Computed values

compound, symmetry, system, method, remark, surface energy [J/m2], experiment
BaSeS, Cc, "(010) surface, 7.2 Å film", PBEsol, -, 0.60, -
trigonal Ga₂NAs(112̄0), #156, slab thickness = 5.4 Å, r2SCAN, -, 0.41, -
In, Fm-3m, "(001) surface, 11.7 Å film", PBE, doubtful: it includes the strain energy of another functional's geometry, 0.29, In (I4/mmm): mean surface energy 0.63 J/m² (generally measured just below melting point)
cubic NaBiSe₂(001), #227, slab thickness = 6.0 Å, MACE-MPA-0 (machine-learned potential), -, 0.19, -
L12 MgAg3, Pm-3m, "(111) surface, 7.1 Å film", LDA, doubtful: it includes the strain energy of another functional's geometry, 1.13, -
tetragonal SrZn₂Ag(110), #123, slab thickness = 9.7 Å, PBE+D3, doubtful: it includes the strain energy of another functional's geometry, 0.71, -
FeCo2Ni2, C2/m, "(100) surface, 14.2 Å film", r2SCAN, doubtful: it includes the strain energy of another functional's geometry, 2.60, -
trigonal WSi₃C₄(112̄0), #156, slab thickness = 4.7 Å, r²SCAN+SOC, doubtful: it includes the strain energy of another functional's geometry, 2.49, -
HfZr, P-6m2, "(11-20) surface, 6.4 Å film", r²SCAN+rVV10, doubtful: it includes the strain energy of another functional's geometry, 2.08, -
face-centered cubic ruthenium(001), -, slab thickness = 21.0 Å, EAM (force field), -, 2.87, -
rhombohedral ZrTaCN(112̄0), #160, slab thickness = 8.0 Å, MS2, doubtful: it includes the strain energy of another functional's geometry, 3.10, -
rock-salt calcium telluride(110), -, slab thickness = 20.0 Å, PBE, doubtful: it includes the strain energy of another functional's geometry, 0.60, -